Calculated properties

Calculations on the fcc Cu Σ13 (320)[001] symmetric tilt GB with Al at the boundary (1.45 at/nm² of solute) with RPBE (remark: the same calculation in r2SCAN missed its lab check) yield a lowest segregation energy E_seg,min with respect to the most stable solute site in bulk Cu (negative if bound) of -0.12 eV.

With DFT-r2SCAN, we obtain for Al diffusion along the coincidence interface of Cu(111) with C-terminated 3C-SiC(-1-1-1) (surface cell ratio 13:9, misorientation 13.9°, ε1 = -1.4% and ε2 = -1.4% in SiC) (remark: this method missed its lab check; an idealized interface) an E_seg relative to the most stable bulk Cu site (negative = bound) of -0.27 eV.

Calculations on O diffusion along the coincidence interface of Cu(111) with Ta-terminated WC-type TaN(0001) (surface cell ratio 4:3, misorientation 30°, ε1 = -0.6% and ε2 = -0.6% in TaN) with DFT-r2SCAN (remark: this method missed its lab check; an idealized interface) yield an E_seg relative to the most stable bulk Cu site (negative = bound) of -2.80 eV.